Simulation summary

When Sc2Co2Zn (Immm) is calculated with SG4, the density of states N(E) averaged over approximately EF ± 0.2 eV is 0.758 states/eV per atom.
When Ga2 In1 Pt2 Sc1 (P3̄m1, No. 164) (at 7.5 GPa) is calculated with BLYP, the density of states N(E) averaged over approximately EF ± 0.2 eV is 0.443 states/eV per atom.